We ran r2SCAN meta-GGA on LuAsO<sub>3</sub> (R3m) and found that its average volume per atom is 16.5 Å³/atom. When Hf<sub>2</sub>CrZn (P4/mmm) is calculated with DFT (PBEsol), the Debye temperature from elastic constants is 269.3 K. When V<sub>4</sub>GaB (P4/mcc) is calculated with rSCAN, the calculated band gap is 0.00 eV. We ran MACE-MPA-0 (machine-learned potential) on NiAgPd<sub>2</sub>Au<sub>2</sub> (P3m1) and found that its average volume per atom is 16.2 Å³/atom. We ran r2SCAN+D3(BJ) on C<sub>2</sub>H<sub>3</sub>AgClN (P2<sub>1</sub>/m) and found that its average volume per atom is 13.0 Å³/atom. We ran PBEsol+U on CuMnGaS<sub>3</sub> (P1) (FM configuration) and found that its magnetization M is 0.83 μB/atom. When VSn (I4/mmm) is calculated with SCAN, the average DOS within approximately ±0.2 eV of the Fermi level is 0.777 states/eV per atom and the average Fermi velocity is 3.043 10⁵ m/s. We ran r2SCAN meta-GGA on ScBi<sub>2</sub>Se<sub>4</sub> (R-3m) (remark: doubtful: it includes the strain energy of another functional's geometry) and found that its ΔE<sub>f</sub> is -0.80 eV per atom.